Computed values

Calculations on NaO₆Ta₂Tl (space group R-3, no. 148) with r²SCAN yield a formation energy of -2.66 eV per atom. With r2SCAN+rVV10, we obtain for RbNbCl3 (space group P63/mmc) a magnetic moment of 0.00 μB per atom.